Calculated properties

SrAlO(BO₃) in Pccn, no. 56 by DFT-r2SCAN -> formation energy -3.06 eV per atom
PbFCl-type NdSF by DFT-r2SCAN -> formation energy -3.36 eV per atom
La2AlN3 in C2/c by DFT-r2SCAN -> formation energy -1.58 eV per atom
Cu₂HgSiTe₃S in Cm, no. 8 by r2SCAN+rVV10 -> formation energy -0.20 eV per atom
Ca2BiVO6 in Cmc21 by DFT-r2SCAN -> formation energy -2.70 eV per atom
Na₅Co₂S₄Br in I4mm, no. 107 by DFT-r2SCAN -> formation energy -1.12 eV per atom
Ga₃AlO₆ in R3̄, no. 148 by DFT-r2SCAN -> formation energy -2.37 eV per atom
MgCoF6 in R-3 by r2SCAN+U -> formation energy -2.53 eV per atom
NdCuW₂O₈ in P1̄, no. 2 by DFT-r2SCAN -> formation energy -2.43 eV per atom
ScSbSe₃ in R3m, no. 160 by r2SCAN+rVV10 -> formation energy -1.09 eV per atom
BaSn₂S₅ in Pccn, no. 56 by r2SCAN+rVV10 -> formation energy -1.05 eV per atom
omeiite (OsAs₂) by DFT-r2SCAN -> formation energy -0.28 eV per atom
MgTe in R3m by r2SCAN+rVV10 -> formation energy -1.03 eV per atom; vs experimental value: MgTe (wurtzite (B4), P63mc): formation enthalpy = -208 kJ/mol (298 K)
MgZnTe2 in P-4m2 by r2SCAN+rVV10 -> formation energy -0.76 eV per atom
beta-cadmium monouranate by DFT-r2SCAN -> formation energy -2.66 eV per atom
CaCdGe in P-62m by DFT-r2SCAN -> formation energy -0.58 eV per atom
GaCr5Se8 in F-43m by DFT-r2SCAN -> formation energy -0.81 eV per atom
ThCr2Si2-type BaPd₂As₂ in I4/mmm, no. 139 by DFT-r2SCAN -> formation energy -0.83 eV per atom
Ag₃BiS₃ in R3c, no. 161 by DFT-r2SCAN -> formation energy -0.22 eV per atom
lanthanum orthotellurate (La₂TeO₆) in P2₁2₁2₁, no. 19 by DFT-r2SCAN -> formation energy -2.74 eV per atom
Ba2Ti5O9 in Pmm2 by r2SCAN+U -> formation energy -3.08 eV per atom
KAs₄O₆Br in P6/mmm, no. 191 by r2SCAN+rVV10 -> formation energy -1.44 eV per atom
NiSi2P3 in Imm2 by DFT-r2SCAN -> formation energy -0.32 eV per atom
FeCrF6 in R-3 by r2SCAN+U -> formation energy -2.84 eV per atom